Computed values

compound & method & segregation energy per defect [eV] & excess volume [Å] \\
\hline
Σ3(112) grain boundary in W with F at interstitial site 1 and substitutional Si at the loose site, in a 2-fold supercell & PET-MAD (a learned potential) & -1.40 & 0.955 \\